First-principles data

aminated (001) facet of monoclinic HfO2 with bridge sites occupied by NH2 at 3.8 groups/nm² and OH at 3.8 groups/nm², HfCl4 adsorbed, 1.06 nm² supercell by r2SCAN+rVV10 (remark: the slab has a lower form) → shortest distance from the molecule's Hf to the surface's O 2.05 angstrom, shortest distance from the molecule's Hf to the surface's N 2.58 angstrom, shortest distance from the molecule's Cl to the surface's Hf 2.89 angstrom, relative lengthening of the molecule's most elongated Hf-Cl bond upon adsorption 8 %, sum of the Bader net atomic charges over the adsorbed molecule -0.13 e